bare ruthenium(0001) versus amorphous HfO2, OH coverage 6.7 nm⁻², initial uptake of (cyclopentadienyl)trimethoxohafnium after the inhibitor bis(dimethylamino)dimethylsilane (100 Pa; a full layer wherever it stays), precursor at 10 Pa
functional: transition-state theory on rev-vdW-DF2//r²SCAN+rVV10 (no better than guessing on published processes)
remark: this method missed its lab check on sticking probabilities; first steps on ideal surfaces, not a film's selectivity; one patch of a glass that a learned potential made; this approach missed its lab check on selectivity; uptake on HfO2 is rough; uptake on Ru(0001) may be too high
log10 of the Ru(0001)/HfO2 uptake rate ratio at 150 °C: -0.8
log10 of the Ru(0001)/HfO2 uptake rate ratio at 250 °C: -0.4
log10 of the Ru(0001)/HfO2 uptake rate ratio at 350 °C: -0.1